First-principles data

compound	system	theory	zero-point energy correction to the activation barrier from the adsorbed state [eV]	ΔZPE (separated reactants → transition state) [eV]	ZPE contribution to the adsorption energy of the intact reactant [eV]	ZPE correction to the reaction energy from separated reactants to separated products [eV]
OH-terminated α-cristobalite SiO₂(101) with 4.9 OH nm⁻² as single silanols	reaction B-O-H* + TiCl4 → B-O-TiCl3* + HCl (next cycle's ligand exchange; following O-H* + BCl3 → O-BCl2* + HCl and then O-BCl2* + H2O → O-BCl(OH)* + HCl and then O-BCl(OH)* + H2O → O-B(OH)2* + HCl; the grafted B is bonded to one O of the surface), 1.63 nm² cell	r2SCAN+rVV10	-0.18	-0.14	0.03	-0.14